Calculated properties

a learned potential run on DyCu2Si2 [I4/mmm], pair: Cu Si finished: minimum MLIP antisite pair formation energy (cells relaxed with the MLIP, not with DFT) = 1.56 eV, ΔE of the lowest-energy other atomic arrangement vs. the reference crystal by machine-learning force field (minimal cells, or any cell if clearly more stable than the reference, MLFF-relaxed and not DFT-relaxed) = 156 meV per atom
a learned potential run on monoclinic CuAuSiTe3 [Cc, monoclinic], pair: Au Cu finished: minimum MLIP antisite pair formation energy (cells relaxed with the MLIP, not with DFT) = 0.08 eV, ΔE of the lowest-energy other atomic arrangement vs. the reference crystal by machine-learning force field (minimal cells, or any cell if clearly more stable than the reference, MLFF-relaxed and not DFT-relaxed) = 0.0 meV per atom
a learned potential run on RbAg3Au2 [P6/mmm], pair: Ag Au finished: minimum MLIP antisite pair formation energy (cells relaxed with the MLIP, not with DFT) = -0.01 eV, ΔE of the lowest-energy other atomic arrangement vs. the reference crystal by machine-learning force field (minimal cells, or any cell if clearly more stable than the reference, MLFF-relaxed and not DFT-relaxed) = -7 meV per atom
a learned potential run on LiBaAgSiTe4 [I-4], pair: Ag Li finished: minimum MLIP antisite pair formation energy (cells relaxed with the MLIP, not with DFT) = -0.05 eV, ΔE of the lowest-energy other atomic arrangement vs. the reference crystal by machine-learning force field (minimal cells, or any cell if clearly more stable than the reference, MLFF-relaxed and not DFT-relaxed) = -2 meV per atom
a learned potential run on tetragonal Y3Pd7Au2 [P4/mmm, tetragonal], pair: Au Pd finished: minimum MLIP antisite pair formation energy (cells relaxed with the MLIP, not with DFT) = -0.12 eV, ΔE of the lowest-energy other atomic arrangement vs. the reference crystal by machine-learning force field (minimal cells, or any cell if clearly more stable than the reference, MLFF-relaxed and not DFT-relaxed) = -5 meV per atom